{"compound": "TiPd3Au2", "space_group": "Cmmm, no. 65", "method": "HISS", "volume [Å³ per atom]": 15.6}
{"compound": "SrPtCuGa2", "space_group": "P4/nmm", "method": "PET-MAD-S 1.6 (machine-learned potential)", "volume [Å³ per atom]": 19.4}
{"compound": "Lu2SnSe", "space_group": "R-3m", "method": "PET-OMat-S (machine-learned potential)", "volume [Å³ per atom]": 25.8}
{"compound": "Mn2N", "space_group": "P63/mmc", "method": "DFT (r2SCAN)", "bulk modulus [GPa]": 347}
{"compound": "KH2PO3Te", "space_group": "Cm, no. 8", "method": "DFT (r2SCAN)", "electron effective mass [electron masses]": 0.68}
{"compound": "YGa3", "space_group": "Pm-3m, no. 221", "system": "(001) in-plane biaxial strain of -3%", "method": "PET-MAD-S 1.6 (machine-learned potential)", "lowest optical phonon at the zone centre (negative if imaginary) [cm⁻¹]": 20.88}
{"compound": "Sr2UCu2S5", "space_group": "C2/m, no. 12", "method": "hybrid DFT (HSE06)", "calculated band gap [eV]": 1.51}
{"compound": "NaGeBiTe3", "space_group": "P3m1, no. 156", "system": "-1% [0001] uniaxial strain", "method": "DFT (r2SCAN)", "electron effective mass [electron masses]": 0.21}
{"compound": "Si5Ge4Sn", "space_group": "Imm2", "system": "+2.4% uniaxial strain along [001]", "method": "DFT (r2SCAN)", "energy relative to the unstrained cell [meV/atom]": 4.394, "uniaxial stress, positive in tension [GPa]": 2.723}
{"compound": "Ga4Al4P5As3", "space_group": "Pmm2, no. 25", "method": "PBEsol+D3(BJ)", "calculated smallest direct gap [eV]": 1.397}
{"compound": "Mo4S6TeSe", "space_group": "Pm", "method": "B1WC", "calculated smallest direct gap [eV]": 1.722}
{"compound": "CuC2N3", "space_group": "Pnma", "method": "GAM", "remark": "doubtful", "electron effective mass [electron masses]": 0.67}
{"compound": "VWTiHf2N5", "space_group": "Imm2, no. 44", "method": "MACE-MPA-0 (machine-learned potential)", "volume [Å³ per atom]": 10.6}
{"compound": "CoCuP", "space_group": "F-43m, no. 216", "method": "optPBE-vdW", "bulk modulus [GPa]": 155}
{"compound": "Cr2AgSe4", "space_group": "Fd-3m, no. 227", "system": "spin-parallel state", "method": "hybrid DFT (HSE06)", "largest spin moment on one atom [μB]": 3.133}
{"compound": "titanium monoboride (TiB)", "space_group": "I4_1/amd, no. 141", "method": "r²SCAN+rVV10", "formation energy [eV per atom]": -0.89, "observed": "TiB (orthorhombic, Pnma): formation enthalpy = -160.2 kJ/mol (298 K)"}
{"compound": "Mn6Te5S", "space_group": "R32, no. 155", "method": "PBEsol+SOC", "remark": "not the ground state", "magnetic moment [μB per atom]": 1.78}
{"compound": "MnCoPd2Ni2", "space_group": "P2/m, no. 10", "system": "+0.75% [010] uniaxial strain", "method": "HISS", "remark": "doubtful: the cell isn't fully relaxed", "density of states within about 0.2 eV of the Fermi level [states/eV per atom]": 0.237, "spin polarisation near the Fermi level [%]": -20.86, "largest spin moment on one atom [μB]": 4.351, "energy relative to the unstrained cell [meV/atom]": -52.47, "uniaxial stress, positive in tension [GPa]": 0.210}
{"compound": "WIn2OF5", "space_group": "I4mm, no. 107", "system": "external pressure of 6 GPa", "method": "SevenNet-l3i5 (machine-learned potential)", "volume [Å³ per atom]": 15.9}
{"compound": "ZrPdNiAl", "space_group": "P-6m2, no. 187", "method": "hybrid DFT (HSE06)", "remark": "doubtful: it includes the strain energy of another functional's geometry", "formation energy [eV per atom]": -0.80}
{"compound": "Sr4Ru2CoNiSi4", "space_group": "Fmm2, no. 42", "method": "hybrid DFT (HSE06)", "density of states within about 0.4 eV of the Fermi level [states/eV per atom]": 0.446}
{"compound": "CdMnTe2", "space_group": "Cm, no. 8", "system": "(001) in-plane biaxial strain of +2%", "method": "DFT (PBEsol)", "electron effective mass [electron masses]": 1.24}
{"compound": "C2I4O2Pt2", "space_group": "C2/c, no. 15", "method": "r²SCAN+D3(BJ)", "volume [Å³ per atom]": 28.9}
{"compound": "Li2WF6", "space_group": "P-31m, no. 162", "system": "P-31m-type order, 33% pairs of dissimilar atoms", "method": "OFR2", "remark": "doubtful: the average over energy may be far from the value at the Fermi level itself, and can even change the other way", "density of states within about 0.4 eV of the Fermi level [states/eV per atom]": 0.592}
{"compound": "C13H9BrN2O2S", "space_group": "P21/c", "method": "optPBE-vdW", "remark": "doubtful", "hole mass (harmonic mean over directions) [m_e]": 6.287}
{"compound": "ScAu6Zn", "space_group": "P4/mmm", "method": "vdW-DF-C09", "remark": "doubtful: it includes the strain energy of another functional's geometry", "formation energy [eV per atom]": -0.33}
{"compound": "Ti3Pd5", "space_group": "P4/mmm", "system": "at 20 GPa", "method": "hybrid DFT (HSE06)", "volume [Å³ per atom]": 14.0}
{"compound": "alpha-Sr2VO4", "space_group": "I4/mmm", "system": "-0.75% biaxial strain in the (001) plane", "method": "DFT (r2SCAN)", "strain normal to the (001) plane [%]": 0.589}
{"compound": "GeSiO4", "space_group": "C222_1, no. 20", "system": "+1.5% biaxial (010) strain at constant perpendicular cell length", "method": "DFT (PBEsol)", "lowest optical phonon at the zone centre (negative if imaginary) [cm⁻¹]": 57.34, "mean electronic relative permittivity": 2.535, "long-wavelength refractive index (mean over directions)": 1.592}
{"compound": "Ba4Zr3O10", "space_group": "I4/mmm, no. 139", "method": "DFT (PBEsol)", "electron effective mass [electron masses]": 0.51}
{"compound": "PbMgS2", "space_group": "Pmmn", "method": "MACE-MPA-0 (machine-learned potential)", "volume [Å³ per atom]": 23.5}
{"compound": "Sr2RhMnN", "space_group": "P4/mmm, no. 123", "method": "DFT (PBEsol)", "density [g/cm³]": 5.348, "mean distance to the nearest neighbour [Å]": 2.478, "lattice constant a [Å]": 5.345, "lattice constant c [Å]": 3.772, "mean distance from the Mn site to its 8 nearest neighbours [Å]": 3.271}